DFT results

According to ωB97M-V//ωB97X-D3(BJ), gaseous GaMe2(NCO) (name: (isocyanato)dimethylgallium) has a change in the cation's energy on relaxing from the neutral's geometry of -0.52 eV.
According to PBEsol, Rh-site Os impurity at the edge dislocation (b = 1/2⟨110⟩) in cubic Rh (Fm-3m, No. 225) (b = 1/2⟨110⟩, line direction ⟨112⟩, slip plane (111), defect spacing of 9.3 Å along the line) has a distance from Os to its nearest atom (at the core) of 2.56 Å, a Löwdin charge of Os (at the core) of 0.26 e, a distance of its best site from the core's centre of 1.3 Å and an excess Voronoi volume of its best site in the clean core of 4.7 %.
According to harmonic transition-state theory on r²SCAN+rVV10//rev-vdW-DF2, O2_ads → 2 O_ads on Ru(0001) (preadsorbed acac, 1.9 nm⁻²) (1.59 nm² cell, acac: acetylacetonate) (remark: the same calculation in rev-vdW-DF2 missed its lab check on clean surfaces' barriers; an adsorbed state may be short-lived; no saddle, as the path falls straight to the products) has a log10 of the forward rate constant in s⁻¹ (200 °C) of 9.7, a log10 of the forward rate constant in s⁻¹ (300 °C) of 10.2 and a log10 of the forward rate constant in s⁻¹ (400 °C) of 10.6.
At the LDA level, wurtzite GaN with 4.17% Sc on the cation sublattice (0 GPa, Ga46Sc2N48 quasirandom supercell, single configuration) (remark: not checked against measurements) shows an electromechanical coupling kt² of 2.1 %.
According to PBEsol, the Si vacancy on the Ir/Si-terminated (010) surface of MnP-type IrSi (ideal bulk-truncated surface) (remark: the same calculation in r2SCAN missed its lab check on pure metals' adatoms; the perfect crystal would probably distort at 0 K; a lower path may exist; this ideal face wouldn't be stable in equilibrium; the crystal distorts easily, so it may depend on the cell) has a migration barrier (along [100]) of 1.36 eV and a migration barrier (across [100]) of 1.36 eV.
According to B2GP-PLYP-D3(BJ)//ωB97X-D3(BJ), the gas-phase dissociative electron attachment e⁻ + Mo(NtBu)Cl → Mo(NtBu) + Cl⁻ (remark: not checked against measurements; a ground state's spin is unsure; spin-contaminated) has a thermochemical threshold energy at 0 K of 1.55 eV.
At the TASK on r²SCAN geometries level, Si-doped GaN (P63mc, 1.39% of Ga sites substituted, 6.1×10²⁰ cm⁻³) (neutral dopants in a periodic supercell, undoped r2SCAN lattice parameters, without SOC) (remark: not checked against measurements) shows a Fermi level above the conduction band edge (undoped host with as many electrons in jellium) of 0.947 eV.
According to PBEsol on r²SCAN+rVV10 geometries, an isolated slab with 6 metal-atom layers built from bulk P42/nmc Hf0.5Zr0.5O2 in the (001) orientation (indexed with a = 3.6 Å, b = 3.6 Å, c = 5.2 Å, alternating Hf/Zr layers, coverage of 2 HCl per 26 Å² surface cell on each side) (remark: not checked against measurements) has a surface energy (mean of both faces, relative to the crystal and free HCl at 0 K) of -0.2 J/m², an energy relative to the bulk monoclinic (P21/c) phase and free HCl at 0 K of 55.1 meV per cation, an energy of the crystal that it was cut from relative to the bulk monoclinic (P21/c) phase of 106.7 meV per cation and an energy change from the bare film (per HCl taken up, negative if favorable) of -1.271 eV.